BeB₂C₂ (No. 26)
functional: the RPA on formation and cohesion (on r2SCAN's orbitals)
E_f (RPA): -0.17 eV/atom
RPA cohesive energy: 5.89 eV/atom

Hf₄FeC₃ (No. 194)
functional: DFT-r2SCAN
compression modulus: 170 GPa

pyrochlore gadolinium zirconate
functional: DFT-r2SCAN
spin-spiral energy gain over the lowest collinear state: 0.0 meV per magnetic atom
deviation from collinearity of the nearest mutually rotated spins in the spin spiral: 0.00 °
spin-spiral rotation angle per unit length: 0 ° per nm

LaTaN₂S (No. 99)
functional: r2SCAN+D4
atomic volume: 18 Å³/atom

Cu₂IrWRe₂S₈ (No. 121), (100)-oriented surface
functional: DFT-r2SCAN
workfunction: 4.4 eV

Nb7C2 (C2/m)
functional: DFT-r2SCAN
density ρ: 8.07 g/cm³
E_compound − E_competing phases: 28 meV per atom
cohesive energy per atom: 7.06 eV/atom
electronic DOS g(EF): 0.71 per eV per atom

TcTe2O6 (I4cm)
functional: DFT-HSE06
computed minimum vertical gap between the valence and conduction bands: 2.64 eV

Fe₂Rh₃Si (No. 12)
functional: DFT-r2SCAN
modulus of elasticity in shear: 91 GPa
Young modulus: 240 GPa

Ti₂RuCu₂ (No. 139)
functional: DFT (LDA)
atomic volume: 13 Å³/atom

ZrVSbO₇ (No. 14)
functional: r2SCAN+rVV10
density ρ: 4.25 g/cm³
E_compound − E_competing phases: 60 meV per atom
cohesive energy per atom: 5.85 eV/atom

Ta₃N₂ (No. 12)
functional: DFT-r2SCAN
atomic volume: 12 Å³/atom

TiAsO₃ (No. 14)
functional: r2SCAN+U+rVV10
magnetic moment per atom: 0.0 μB per atom

CoNiB (No. 46)
functional: DFT-r2SCAN
site magnetic moment (max.): 1.39 Bohr magnetons
saturation magnetisation μ_0M_s: 0.00 T
Fermi-level spin polarization magnitude: 0.00 %
FM stabilisation energy against the most favourable competing order: -15 meV per magnetic atom

TiTaNb₄Mn₉Sn₅ (No. 82)
functional: DFT-r2SCAN
modulus of elasticity in shear: 49 GPa
Young modulus: 130 GPa

SrIrAs (I41md)
functional: DFT-r2SCAN
atomic volume: 23 Å³/atom

Fe₂Pt (No. 139)
functional: DFT-r2SCAN
site magnetic moment (max.): 3.06 Bohr magnetons
saturation magnetisation μ_0M_s: 1.89 T
Fermi-level spin polarization magnitude: 73 %
FM stabilisation energy against the most favourable competing order: 14 meV per magnetic atom

MgMoO₃ (No. 9)
functional: r2SCAN+U
modulus of elasticity in shear: 90 GPa
Young modulus: 234 GPa

YScZrO5 (P21/c)
functional: DFT-r2SCAN
density ρ: 5.00 g/cm³
cohesive energy per atom: 7.31 eV/atom

MnCo₂₀Al₂B₇ (No. 225)
functional: DFT-r2SCAN
magnetic moment per atom: 0.9 μB per atom

CoNi5 (F-43m)
functional: DFT-r2SCAN
heat of formation: 0.2 eV/atom

La₂SI₂ (No. 166), (0001)-oriented surface
functional: r2SCAN+rVV10
workfunction: 4.0 eV

Mg₂Sc₂Te₅ (No. 12)
functional: r2SCAN+rVV10
density ρ: 5.09 g/cm³
E_compound − E_competing phases: 5 meV per atom
cohesive energy per atom: 3.98 eV/atom

CaAgSe₂ (No. 14)
functional: DFT-r2SCAN
density ρ: 5.50 g/cm³
E_compound − E_competing phases: 106 meV per atom
cohesive energy per atom: 3.61 eV/atom

BiSc₂Se₅ (No. 12)
functional: r2SCAN+rVV10
atomic volume: 25 Å³/atom